Simulation summary

Calculations on the complex of substitutional Ru_Ni with off-centre O_Ni in cubic NiAl [Pm-3m] (CsCl-type structure, 108-site supercell, pair separation 4.91 Å, lattice-site separation 4.05 Å, no shared host neighbors, O coordinated by 4 Al and 1 Ni) with DFT-r2SCAN yield a shortest O-Al distance of 1.98 Å and a displacement of O off the lattice site of 1.16 Å.